Computed values

Compound  Space group  Functional  Remark  Result
trigonal Te(10-10) on top of tetragonal AlInP₂(001) [zincblende (100)]  -  r2SCAN+rVV10 with HSE06 band edges  -  valence offset (film less substrate) 1.26 eV; conduction offset (film less substrate) -0.517 eV
AsTeSe2  C2/c  r2SCAN+D4  -  formation energy -0.04 eV per atom
P-3m1 Mg3Sb2(0001) on Pca21 CoAsS(010)  -  r2SCAN+rVV10  -  work of separation 0.916 J/m²; shortest distance across 2.40 Å; interface dipole -1.42 eV
hexagonal Zr(0001) grown on rhombohedral AlF₃(11-20), coincidence cell 3  -  r2SCAN+rVV10  this method failed a lab check: work of separation  work of separation 1.41 J/m²
fcc Cu(100) grown on cubic LiBr(100)  -  r2SCAN+rVV10  this method failed a lab check: work of separation  work of separation 0.457 J/m²
P63/mmc Zr(10-11) on Fm-3m SrS(100)  -  r2SCAN+rVV10  -  shortest distance across 2.61 Å; interface dipole 1.66 eV
Fm-3m Au(100) on Amm2 KNbO3(010), fit 3  -  r2SCAN+rVV10  this method failed a lab check: work of separation  work of separation 0.614 J/m²
F-43m GaP(111)B on Fd-3m C(111)  -  r2SCAN+rVV10 with HSE06 band edges  -  valence offset (film less substrate) 0.460 eV; conduction offset (film less substrate) -2.63 eV
LaOCl/SnS₂ vdW heterojunction  -  r2SCAN+rVV10 with HSE06 band edges  -  electron barrier from the lower sheet into the upper 2.78 eV
rhombohedral Co₂Ru₃Ga₃  R3m, No. 160  DFT (r2SCAN)  -  density 9.99 g/cm³; energy above competing phases 125 meV/atom; cohesive energy 4.73 eV/atom; states at Fermi level 0.21 per eV per atom
a-Ti₀.₈Mg₀.₂O₁.₈ on a 4H-SiC substrate  -  DFT (r2SCAN)  a learned potential made the glass  insulator density 3.31 g/cm³; insulator's optical permittivity 4.33
monoclinic Mg₂Ge₂AsP₃  C2, No. 5  hybrid DFT (HSE06)  -  least vertical distance from the electrons' band to the next, near its edge, in HSE06, up to 5 eV 0.15 eV
cubic NiAl(110) grown on orthorhombic Si₂N₂O(110)  -  r2SCAN+rVV10  this method failed a lab check: work of separation  work of separation 1.71 J/m²
TiN(100)/monolayer SnSe contact  -  r2SCAN+rVV10 with HSE06 band edges  the sheet didn't stay whole; this method failed a lab check: a barrier's change between two contacts, against spectra  electron barrier 0.0389 eV; hole barrier 1.51 eV
cubic TiC(100) grown on rhombohedral La₂GeI₂(0001)  -  r2SCAN+rVV10  this method failed a lab check: work of separation  work of separation 0.290 J/m²
tetragonal RbAgO(110) on top of tetragonal CaMoO₄(001)  -  r2SCAN+rVV10 with HSE06 band edges  -  valence offset (film less substrate) 3.43 eV; conduction offset (film less substrate) 1.49 eV
rock-salt LiI(110) grown on zinc-blende ZnTe(110), coincidence cell 2  -  r2SCAN+rVV10  -  work of separation 0.534 J/m²; shortest distance across 2.78 Å; interface dipole -0.414 eV
Li/GaP(110) Schottky junction  -  r2SCAN with HSE06 band edges  this method failed a lab check: a barrier's change between two contacts on one III–V crystal; this method failed a lab check: a barrier's change between two nitrides or other such compounds on Si or Ge  electron barrier 0.241 eV; hole barrier 1.99 eV
a-Al₂O₃ covered by Al₃Cu  -  DFT (r2SCAN)  a learned potential made the glass  work function of the parted electrode 4.19 eV; unrelaxed work of separation 1.64 J/m²
YSb on Ga2AsSb(001)  -  DFT (r2SCAN)  -  interface energy 0.675 J/m²
fcc Al(111)/monoclinic Ga₂S₃(010) interface  -  r2SCAN+rVV10 with HSE06 band edges  this method failed a lab check: a barrier's change between two metals on one substrate  electron barrier 0.843 eV; hole barrier 2.13 eV
tetragonal BaMoO₄(101) grown on rhombohedral Bi₂Se₃(0001), coincidence cell 2  -  r2SCAN+rVV10  -  work of separation 0.272 J/m²; shortest distance across 3.13 Å; interface dipole -0.484 eV
HfSSe/W₀.₅Mo₀.₅Se₂ vdW heterojunction  -  r2SCAN+rVV10  -  binding energy 15.7 meV/Å²; spacing 3.53 Å; interface dipole 0.0575 eV
Fm-3m Cu(111) on Fm-3m Mg2Si(111)  -  r2SCAN+rVV10  -  shortest distance across 2.55 Å; interface dipole 2.00 eV